First-principles data

Crystal & Method & Valence band discontinuity ΔE$_v$ (positive if higher in GeO$_2$) [eV] & Conduction band discontinuity ΔE$_c$ (positive if higher in GeO$_2$) [eV] \\
\hline
tetragonal GeO$_2$ (100) on a rhombohedral MgPdF$_6$ (11$\bar{2}$0) substrate & r2SCAN+rVV10 with HSE06 band edges & 1.42 & 0.93 \\